Computed values

β-Si3N4(0001) with Cl and NH coverages of 6.0 and 6.0 nm⁻², etch step (*N)2(*NH)SiCl + HF(g) + NH3(g) → (*N)2SiClF + *NH2 + NH3(g) (HF breaking the Si-N back bond (to *NH), with NH3 as the proton's relay), 1.50 nm² cell | HSE06-D3(BJ)//r²SCAN+rVV10 with a ωB97M-V cluster correction (remark: not checked against measurements) | energy change on co-adsorbing the two unreacted molecules (negative means bound): -0.78 eV